First-principles data

Crystal & Space group & Method & Remark & Electron effective mass m* [m_0] \\
\hline
Mg$_2$GaSbN$_4$ & Pmn2$_1$ & LDA & - & 0.17 \\
PbSi$_5$C$_6$ & C222 & PBEsol & - & 0.37 \\
Au$_3$NbSeTe$_3$ & R3m & r2SCAN & doubtful & 0.70 \\
GeSnS$_2$ & Amm2 & r2SCAN+rVV10 & - & 0.20 \\
Na$_2$PdH$_6$ & Fm-3m & MS0 & - & 0.46 \\
Mg$_2$Cd$_2$SeTe$_3$ & Fmm2 & PBEsol & - & 0.12 \\
Cu2ZnSiS3Te & Cm & TASK & doubtful & 0.30 \\
Ga$_4$AlBN$_6$ & R3 & PBEsol & - & 0.25 \\